Calculated properties

| Formula | Space group | System | Functional | Remark | Isotropic ¹³⁷Ba hyperfine coupling a [MHz] | Anisotropic ¹³⁷Ba hyperfine parameter b (A∥ = a + 2b) [MHz] |
|---|---|---|---|---|---|---|
| monoclinic hafnium oxide | #14 | Ba-vacancy pair (BaHf–VO), charge +1, spin 1/2, on the O site with 3 Hf at a mean 2.08 Å, about C1 symmetry, nucleus: Ba with 8 O at 2.40 to 3.35 Å, part of the defect, 2.42 Å from the atom with the most spin | HSE | this charge is never the stable one; the isotropic part lacks core polarization | 107 | 41.8 |